When a C atom (bonded to 2 H and C, and to Pt of the surface; one of 2 alike) of intact adsorbed C2H4 on clean (111) surface of platinum (θ = 0.94 nm⁻²) is calculated with RPBE ΔSCF on r2SCAN+rVV10 geometries (remark: not checked against measurements), the vacuum-referenced C 1s binding-energy shift (work function of the adsorbate-free surface added) vs. gas-phase C<sub>2</sub>H<sub>4</sub> (C bonded to 2 H and C) is -1.90 eV.
We ran RPBE ΔSCF on r2SCAN+rVV10 geometries on a C atom (bonded to 3 H and N; C-N 1.46 Å; one of 3 alike) of intact adsorbed Al(NMe2)3 on Ir(111)-(2×2) with 0.25 ML of O in fcc sites (θ = 0.98 nm⁻²) (remark: not checked against measurements) and found that its core-level C 1s binding-energy shift (relative to C bonded to 3 H and N in gaseous Al(NMe2)3, after adding the adsorbate-free surface's work function) is -0.10 eV.
When a C atom (in C3H8N; bonded to 3 H and C) of reacted Zr(NEtMe)4 (split into C9H24N3Zr (on Mo and O) and C3H8N (on Mo)) on Mo(110), with half a layer of O in threefold hollows (2×1) (coverage 0.55 per nm²) is calculated with PBEsol ΔSCF on r2SCAN+rVV10 geometries (remark: not checked against measurements; other products may be lower), the core-level C 1s binding-energy shift (relative to C bonded to 3 H and C in gaseous Zr(NEtMe)4, after adding the adsorbate-free surface's work function) is -0.25 eV.
When a C atom (in C9H24N3Zr; bonded to 3 H and N; C-N 1.44 Å; one of 2 alike) of reacted Zr(NEtMe)4 (split into C9H24N3Zr (on O and Si) and C3H8N (on Si)) on SiO<sub>2</sub> (amorphous, dried, strained and exposed Si, free OH: 1.4/nm²) (θ = 0.69 nm⁻²) is calculated with HSE06 ΔSCF on r2SCAN+rVV10 geometries (remark: not checked against measurements; one small patch, and a learned potential made the glass; the surface is metastable, as it has a lower form; other products may be lower), the ΔE<sub>B</sub> C 1s relative to Zr(NEtMe)4 in the gas phase, C with 3 H and N neighbours, averaged over 4 atoms is 0.11 eV.
We ran HSE06 ΔSCF on r2SCAN+rVV10 geometries on a C atom (in C2H6Al; bonded to 3 H and Al; C-Al 2.02 Å) of reacted AlMe3 (split into C2H6Al (on O) and CH3 (on Zn)) on hydroxylated (0001) slab of wurtzite ZnO (bridging OH: 5.6 nm⁻²) (θ = 0.92 nm⁻²) (remark: not checked against measurements; the slab has an unscreened polarization field; other products may be lower) and found that its C 1s core-electron binding energy shift (ΔCEBE) relative to C attached to 3 H and Al in an isolated Al(CH3)3 molecule is -2.80 eV.
When a C atom (in C6H15NSi; bonded to 3 H and C; one of 4 alike) of reacted SiH3(NiPr2) (split into C6H15NSi (on Co) and 2 × H (on Co)) on clean (0001) surface of cobalt (θ = 1.19 nm⁻²) is calculated with PBEsol ΔSCF on r2SCAN+rVV10 geometries (remark: not checked against measurements; other products may be lower; the hole is probably overscreened in this small cell; a charge-transfer final state, so the main line may lie higher), the vacuum-referenced C 1s binding-energy shift (work function of the adsorbate-free surface added) vs. gas-phase SiH<sub>3</sub>(NiPr<sub>2</sub>) (C bonded to 3 H and C) is -0.01 eV.
We ran PBEsol ΔSCF on r2SCAN+rVV10 geometries on a C atom (bonded to 3 F and C; one of 2 alike) of intact adsorbed hexafluoroacetylacetone (enol) on clean (111) surface of aluminum (θ = 0.91 nm⁻²) (remark: not checked against measurements) and found that its core-level C 1s binding-energy shift (relative to C bonded to 3 F and C in gaseous Hhfac, a mean over 2 such atoms, after adding the adsorbate-free surface's work function) is -2.77 eV.
When a C atom (bonded to H and 2 C, and to O of the surface) of intact adsorbed CpH on Ru(0001), with a quarter layer of O in hcp hollows (2×2) (coverage 0.99 per nm²) is calculated with RPBE ΔSCF on r2SCAN+rVV10 geometries (remark: not checked against measurements; a bond of the surface opens), the core-level C 1s binding-energy shift (relative to C bonded to H and 2 C in gaseous CpH, 1.35 and 1.49 Å from its heavy neighbours, after adding the adsorbate-free surface's work function) is 0.71 eV.
When a C atom (in C9H24HfN3; bonded to 3 H and C; one of 3 alike) of the adsorbed product of the step O-H* + Hf(NEtMe)4 → O-Hf(NEtMe)3* + HNEtMe on Al<sub>2</sub>O<sub>3</sub>(0001) (α phase, hydroxylated, terminal OH: 5.1 nm⁻², bridging OH: 5.1 nm⁻²) (θ = 0.73 nm⁻²) is calculated with r2SCAN ΔSCF on r2SCAN+rVV10 geometries (remark: not checked against measurements; the product may have lower forms), the shift in C 1s binding energy from that of C bonded to 3 H and another C in tetrakis(ethylmethylamino)hafnium vapour is -0.41 eV, the ΔE<sub>i</sub> of the C 1s level w.r.t. C bonded to 3 H and C in gaseous Hf(NEtMe)4 is 0.10 eV and the screening contribution to the C 1s CLS relative to gas-phase TEMAHf (C bonded to 3 H and C) is -0.51 eV.
When a C atom (in C4H12NSi; bonded to 3 H and N; one of 2 alike) of reacted SiMe2(NMe2)2 (split into C4H12NSi (on Ta), C2H5N (on Ta) and H (on Ta)) on clean (110) surface of tantalum (θ = 0.81 nm⁻²) is calculated with r2SCAN ΔSCF on r2SCAN+rVV10 geometries (remark: not checked against measurements; other products may be lower), the C 1s CLS (reference: C bonded to 3 H and N in gaseous BDMADMS, adsorbate-free surface WF added) is -0.50 eV, the initial-state part of the C 1s shift (relative to C bonded to 3 H and N in gaseous SiMe2(NMe2)2, after adding the adsorbate-free surface's work function) is 1.79 eV and the final-state (screening) part of the C 1s shift (relative to C bonded to 3 H and N in gaseous SiMe2(NMe2)2, after adding the adsorbate-free surface's work function) is -2.29 eV.
We ran HSE06 ΔSCF on r2SCAN+rVV10 geometries on a C atom (in a molecule with no bond to the surface; bonded to H, C and N; one of 2 alike) of intact adsorbed 1,3-dimethylimidazol-2-ylidene on Si(100)-(2×1), with one OH and one H on each dimer, and every OH on the same side of the row (coverage 0.85 per nm²) (remark: not checked against measurements; the surface is metastable, as it has a lower form; at best metastable, as a reacted form is lower) and found that its core-level C 1s binding-energy shift (relative to C bonded to H, C and N in gaseous IMe) is 0.34 eV.
We ran r2SCAN ΔSCF on As on Si's site next to Ga on Si's site in 4H-SiC (P63mc) (4H polytype, charge 0, on the Si site with 4 C at 1.88 to 1.89 Å and the Si site with 4 C at 1.89 to 1.90 Å, atom: C with 2 Si at 1.86 Å, 1 As at 1.89 Å and 1 Ga at 2.01 Å, 1.9 Å from the defect) (remark: such values missed their lab check) and found that its C 1s core-level shift relative to the same site in the perfect crystal is 0.20 eV, its C 1s core-level shift with respect to the site-averaged pristine bulk value is 0.22 eV, its initial-state contribution to the C 1s core-level shift relative to the same site in the perfect crystal is 0.36 eV and its final-state contribution to the C 1s core-level shift relative to the same site in the perfect crystal is -0.16 eV.
When a C atom (in C4H10AlO; bonded to H, O and 2 C) of reacted AlMe2(OiPr) (split into C4H10AlClO (with Cl from the slab, with no bond to the surface) and CH3 (on Ge)) on Cl-terminated Si<sub>0.5</sub>Ge<sub>0.5</sub>(100)-(2×1) (one Cl per dimer atom) (θ = 0.82 nm⁻²) is calculated with HSE06 ΔSCF on r2SCAN+rVV10 geometries (remark: not checked against measurements; one random arrangement of the alloy; other products may be lower), the C 1s CLS (zero at C attached to H, O and 2 C in gas-phase Me2AlOiPr) is -0.67 eV.
We ran PBEsol ΔSCF on r2SCAN+rVV10 geometries on a C atom (in C2H5; bonded to 2 H and C, and to Al of the surface) of reacted ZnEt2 (split into C2H5Zn (on F) and C2H5 (on Al)) on AlN(0001) with 3/4 ML of F (1 ML = one per top-layer Al atom) (θ = 1.00 nm⁻²) (remark: not checked against measurements; the slab has an unscreened polarization field; other products may be lower) and found that its C 1s binding energy shift referenced to C bonded to 2 H, C and Zn in gaseous diethylzinc is -0.55 eV.
We ran RPBE ΔSCF on r2SCAN+rVV10 geometries on a C atom (in C5H13O2Si; bonded to 3 H and O; one of 2 alike) of reacted Si(nPr)(OMe)3 (split into C5H13O2Si (on W) and CH3O (on W)) on bare W(110) (coverage 0.67 per nm²) (remark: not checked against measurements; other products may be lower) and found that its core-level C 1s binding-energy shift (relative to C bonded to 3 H and O in gaseous Si(nPr)(OMe)3, a mean over 3 such atoms, after adding the adsorbate-free surface's work function) is -1.05 eV.
When a C atom (in C6H16N2Ti; bonded to 3 H and C; one of 2 alike) of the adsorbed product of the step O-H* + O-Ti(NEtMe)3* → (O)2Ti(NEtMe)2* + HNEtMe (earlier: Ti(NEtMe)4 binds at O-H and loses NEtMe as HNEtMe) on hydroxylated anatase TiO<sub>2</sub>(001) at a terminal OH coverage of 4.7 nm⁻² (θ = 0.78 nm⁻²) is calculated with r2SCAN ΔSCF on r2SCAN+rVV10 geometries (remark: not checked against measurements; the real surface's full reconstruction is left out; the product may have lower forms), the core-level C 1s binding-energy shift (relative to C bonded to 3 H and C in gaseous Ti(NEtMe)4) is 0.28 eV, the initial-state part of the C 1s shift (relative to C bonded to 3 H and C in gaseous Ti(NEtMe)4) is 0.97 eV and the final-state (screening) part of the C 1s shift (relative to C bonded to 3 H and C in gaseous Ti(NEtMe)4) is -0.69 eV.
When a C atom (bonded to H and 2 C; one of 4 alike) of intact adsorbed HfCp(NMe2)3 on bare β-Ga2O3(010) (coverage 0.73 per nm²) is calculated with r2SCAN ΔSCF on r2SCAN+rVV10 geometries (remark: not checked against measurements; the surface is metastable, as it has a lower form; partly dissociated, with a bond stretched by over 18%; a bond of the surface opens), the carbon 1s core-electron binding energy shift (ΔCEBE) relative to C bonded to H, 2 C and Hf in tris(dimethylamino)cyclopentadienyl hafnium vapor is -0.64 eV, the initial-state part of the C 1s shift (relative to C bonded to H, 2 C and Hf in gaseous HfCp(NMe2)3) is 0.15 eV and the final-state (screening) contribution to the C 1s core-level binding-energy shift relative to C bonded to H, 2 C and Hf in gaseous HfCp(NMe2)3 is -0.79 eV.
We ran PBEsol ΔSCF on r2SCAN+rVV10 geometries on a C atom (in CH3N; bonded to 3 H and N) of the adsorbed product of the step NMe2* → NMe* + CH3* (earlier: NMe2 is adsorbed alone) on clean (111) surface of copper (θ = 1.14 nm⁻²) (remark: not checked against measurements; the product may have lower forms) and found that its core-level C 1s binding-energy shift (relative to C bonded to 3 H and N in gaseous HNMe2, after adding the adsorbate-free surface's work function) is -1.54 eV.
We ran HSE06 ΔSCF on r2SCAN+rVV10 geometries on a C atom (bonded to 3 H and Pt; one of 3 alike) of intact adsorbed Pt(MeCp)Me3 on hydroxylated (-111) surface of monoclinic ZrO<sub>2</sub> with 4.5 bridging OH groups per nm² (θ = 0.75 nm⁻²) (remark: not checked against measurements) and found that its core-level C 1s binding-energy shift (relative to C bonded to 3 H and Pt in gaseous Pt(MeCp)Me3) is -0.57 eV.
We ran HSE06 ΔSCF on r2SCAN geometries on C at the B position (CB) in h-boron nitride (at the measured lattice, charge -1, atom: C with 3 N at 1.49 Å, part of the defect) (remark: such values missed their lab check) and found that its C 1s core-level binding energy shift relative to substitutional C on the N site in charge state -1 is 4.00 eV.
We ran HSE06 ΔSCF on r2SCAN+rVV10 geometries on a C atom (in C2H6AlO; bonded to 3 H and C) of the adsorbed product of the step O-AlEt2* + H2O → O-AlEt(OH)* + C2H6 (earlier: AlEt3 monomer binds at O-H and loses Et as C2H6) on amorphous Ta2O5 with 4.7 OH per nm² (coverage 0.79 per nm²) (remark: not checked against measurements; one small patch, and a learned potential made the glass; the surface is metastable, as it has a lower form; the product may have lower forms) and found that its C 1s XPS chemical shift vs. C bonded to 3 H and one C in gaseous triethylaluminium is -1.22 eV.
When a C atom (in C6H14N; bonded to 3 H and C; one of 4 alike) of the adsorbed product of the step SiH3(NiPr2) → SiH3* + NiPr2* on clean InAs(110) surface (θ = 0.64 nm⁻²) is calculated with HSE06 ΔSCF on r2SCAN+rVV10 geometries (remark: not checked against measurements; the product may have lower forms), the chemical shift ΔE<sub>b</sub> of the carbon 1s binding energy relative to carbon bonded to 3 hydrogen atoms and to carbon in SiH<sub>3</sub>(NiPr<sub>2</sub>) vapour is -1.56 eV.
We ran r2SCAN ΔSCF on r2SCAN+rVV10 geometries on a C atom (bonded to H and 2 C, and to Pd of the surface) of intact adsorbed Ru(EtCp)2 on bare Pd(111) (coverage 0.95 per nm²) (remark: not checked against measurements; partly dissociated, with a bond stretched by over 18%) and found that its C 1s core-level shift (CLS), vacuum-aligned by adding the adsorbate-free surface's work function, referenced to C bonded to H, 2 C and Ru in an isolated Ru(EtCp)2 molecule (heavy-neighbour distances 1.43, 1.43 and 2.18 Å) is -0.75 eV, its initial-state part of the C 1s shift (relative to C bonded to H, 2 C and Ru in gaseous Ru(EtCp)2, 1.43, 1.43 and 2.18 Å from its heavy neighbours, after adding the adsorbate-free surface's work function) is 1.80 eV and its final-state (screening) part of the C 1s shift (relative to C bonded to H, 2 C and Ru in gaseous Ru(EtCp)2, 1.43, 1.43 and 2.18 Å from its heavy neighbours, after adding the adsorbate-free surface's work function) is -2.55 eV.
We ran r2SCAN ΔSCF on r2SCAN+rVV10 geometries on a C atom (bonded to 3 H and N; one of 8 alike) of intact adsorbed Hf(NMe2)4 on β-Si3N4(10-10) with 4.5 NH2 and 4.5 NH per nm² (coverage 0.76 per nm²) (remark: not checked against measurements) and found that its core-level C 1s binding-energy shift relative to C bonded to 3 H and N in gaseous Hf(NMe2)4, a mean over 8 such atoms is -1.93 eV, its initial-state C 1s chemical shift relative to C bonded to 3 H and N in gaseous Hf(NMe2)4, averaged over 8 such sites is -1.17 eV and its final-state (screening) contribution to the C 1s core-level shift relative to C bonded to 3 H and N in gaseous Hf(NMe2)4, a mean over 8 such atoms is -0.76 eV.
We ran HSE06 ΔSCF on r2SCAN+rVV10 geometries on a C atom (bonded to H and 2 C; C-C 1.38 to 1.41 Å) of intact adsorbed Pt(MeCp)Me3 on clean GaAs(110) surface (θ = 0.74 nm⁻²) (remark: not checked against measurements; partly dissociated, with a bond stretched by over 18%) and found that its core-level C 1s binding-energy shift (relative to C bonded to H, 2 C and Pt in gaseous Pt(MeCp)Me3, 1.43, 1.43 and 2.33 Å from its heavy neighbours) is -1.21 eV.
We ran PBEsol ΔSCF on r2SCAN+rVV10 geometries on a C atom (in a molecule with no bond to the surface; bonded to H, N and 2 C; one of 2 alike) of intact adsorbed SiH3(NiPr2) on bare Rh(111) (coverage 1.01 per nm²) (remark: not checked against measurements; at best metastable, as a reacted form is lower) and found that its core-level C 1s binding-energy shift (relative to C bonded to H, N and 2 C in gaseous SiH3(NiPr2), after adding the adsorbate-free surface's work function) is -1.16 eV.
We ran HSE06 ΔSCF on r2SCAN+rVV10 geometries on a C atom (bonded to 2 C and F) of intact adsorbed hexafluorobutadiene on bare monoclinic HfO2(001) (coverage 0.95 per nm²) (remark: not checked against measurements; the surface is metastable, as it has a lower form; at best metastable, as a reacted form is lower; a bond of the surface opens) and found that its C 1s ΔBE relative to C bonded to 2 C and F in the isolated gas-phase C<sub>4</sub>F<sub>6</sub> molecule is -1.29 eV.
We ran r2SCAN ΔSCF on r2SCAN+rVV10 geometries on a C atom (in C5HF6O2; bonded to H and 2 C) of reacted hexafluoroacetylacetone (enol) (split into C5HF6O2 (on In) and H (on O)) on hydroxylated cubic bixbyite In<sub>2</sub>O<sub>3</sub>(111) (3.4 bridging OH/nm²) (θ = 0.56 nm⁻²) (remark: not checked against measurements; other products may be lower) and found that its C 1s XPS chemical shift with respect to gaseous hfacH (C bonded to H and 2 C) is -2.41 eV, its initial-state part of the C 1s shift (relative to C bonded to H and 2 C in gaseous Hhfac) is -1.02 eV and its final-state (screening) part of the C 1s shift (relative to C bonded to H and 2 C in gaseous Hhfac) is -1.39 eV.
When a C atom (in C2H3O2; bonded to 3 H and C) of the adsorbed product of the step OH* + AcOH → OAc* + H2O on rutile SnO<sub>2</sub>(110) hydroxylated to 4.7 terminal OH and 4.7 bridging OH per nm² (θ = 0.78 nm⁻²) is calculated with HSE06 ΔSCF on r2SCAN+rVV10 geometries (remark: not checked against measurements; the product may have lower forms), the chemical shift ΔE<sub>b</sub> of the carbon 1s binding energy relative to carbon bonded to 3 hydrogen atoms and to carbon in AcOH vapour is -1.30 eV.
When a C atom (in C4H10Ga; bonded to 3 H and C; one of 2 alike) of the adsorbed product of the step GaEt3 → GaEt2* + Et* on clean TiN(100) surface (θ = 0.86 nm⁻²) is calculated with RPBE ΔSCF on r2SCAN+rVV10 geometries (remark: not checked against measurements; the product may have lower forms; the hole is probably overscreened in this small cell; a charge-transfer final state, so the main line may lie higher), the C 1s CLS (reference: C bonded to 3 H and C in gas-phase Et3Ga, work function φ of the adsorbate-free surface added) is -2.10 eV.
We ran RPBE ΔSCF on r2SCAN+rVV10 geometries on a C atom (in C3H9Si; bonded to 3 H and Si; one of 2 alike) of reacted SiMe3(OMe) (split into C3H9Si (on Si and Ti) and CH3O (on Ti)) on bare C54-TiSi2(001) (coverage 0.64 per nm²) (remark: not checked against measurements; the thin slab distorts; the surface is metastable, as it has a lower form; other products may be lower) and found that its core-level C 1s binding-energy shift (relative to C bonded to 3 H and Si in gaseous SiMe3(OMe), after adding the adsorbate-free surface's work function) is -1.89 eV.
We ran HSE06 ΔSCF on r2SCAN geometries on the complex formed by Sn at a substitutional site and N at a substitutional site (SnC–NC) in diamond (carbon) (charge +1, atom: C with 1 N at 1.51 Å and 3 C at 1.51 to 1.57 Å, 1.5 Å from the defect) (remark: such values missed their lab check; one k-point can split like atoms by about 0.3 eV) and found that its C 1s BE shift vs. pristine crystal is 2.30 eV.